Simulation summary

the intermediate in the aqueous cleavage of the Al-N bond of Al(OH)2(H2O)-NH2 (a cluster model of AlN) by HF, 3 further explicit waters, etchant at 1 mol/L, a path on which the metal first binds the new group; at this point: with the bond whole and a new group other than water on the metal
functional: ωB97M-V/SMD//B3LYP-D4
Al(central)–N(leaving) Wiberg index: 0.35
q_IAO(central Al): 1.52 e
IAO charge q(N) of the leaving atom: -0.80 e
Wiberg bond index (WBI) for the new Al-F bond: 0.52